First-principles data

Within GGA-PBE, a B20 RuSi(001) slab (9.5 Å film) is found to have a work function of 4.59 eV.
The (100) surface of SnP (I4mm) (11.6 Å film) was studied in GGA-PBE, where its work function equals 4.75 eV.
Within GGA-PBE, the (010) surface of AuCuSn8 (C222) (12.2 Å film) is found to have a work function of 4.01 eV.
Within LDA, a NiCoSi2(010) slab (#31) (5.1 Å film) is found to have a work function of 5.13 eV.
an ordered W0.5Mo0.5N(100) slab (#44) (4.3 Å film) was studied in r²SCAN, where its work function equals 4.25 eV.
The (001) surface of B20 RuGe (P213) (7.2 Å film) was studied in GGA-PBEsol, where its work function equals 4.72 eV.
Within PBE+D3(BJ), an ultrathin sheet of NbTaPdS6 (#8) (2 layers) is found to have a work function of 5.57 eV.
Within r²SCAN, a T′-CuLa2O4(100) slab (5.9 Å film) is found to have a work function of 4.40 eV.
Within GGA-PBEsol, an orthorhombic NiTiSi(010) slab (5.4 Å film) is found to have a work function of 4.59 eV.
Within GGA-PBE, a Pb2MoZrHf2(001) slab (#71) (22.7 Å film) is found to have a work function of 4.15 eV.
Within GGA-PBEsol, an ordered CoGe0.5Si0.5(100) slab (#4) (9.1 Å film) is found to have a work function of 4.47 eV.
Within GGA-PBE, a Ni2Pd4Si3(010) slab (#38) (5.3 Å film) is found to have a work function of 4.58 eV.
An ultrathin sheet of β-H2CoO2 (1 layer) was studied in rev-vdW-DF2, where its work function equals 2.23 eV.
A (001)-oriented slab of RuTiGe (about 12 Å thick (on the ordered crystal's own axes)) was studied in LDA, where its work function equals 4.09 eV.
Within GGA-PBEsol, an Ag(0001) slab (#166) (7.1 Å film) (remark: doubtful) is found to have a work function of 4.64 eV. As measured, Ag (phase not stated) has a work function of 4.26 eV (relatively uncertain value, photoemission).
The (11-20) surface of YAuGe (P63mc) (6.7 Å film) was studied in GGA-PBE, where its work function equals 4.18 eV.
The (10-10) surface of hcp Hf (P63/mmc) (11.0 Å film) was studied in GGA-PBEsol, where its work function equals 3.97 eV. When Hf (P63/mmc) is measured, the work function is 3.53 eV (Richardson plot, bulk metal, thermionic emission).
Within GGA-PBE, a Co5Ru(001) slab (#10) (6.2 Å film) is found to have a work function of 5.01 eV.
Within GGA-PBEsol, a (10-10)-oriented slab of ZnMg2O3 (about 10 Å thick ({211} on the underlying cubic axes), with Cd for the outermost Mg) is found to have a work function of 5.23 eV.
A sheet of CuSnO2 (P4mm) (1 layer) was studied in PBE+D3 (remark: doubtful), where its work function equals 5.15 eV.
a fcc Pt(001) slab (5.9 Å film) was studied in GGA-PBE, where its work function equals 5.51 eV. Measurements on Pt (Fm-3m) find a work function of 5.65 eV (thermionic).
an IrRu(11-20) slab (#187) (9.5 Å film) was studied in GGA-PBEsol, where its work function equals 4.83 eV.
Within RPBE, a NiFeB2(100) slab (#31) (9.2 Å film) (remark: doubtful) is found to have a work function of 4.93 eV.
a Ta2TiN3(001) slab (#139) (19.5 Å film) was studied in vdW-DF-cx, where its work function equals 2.79 eV.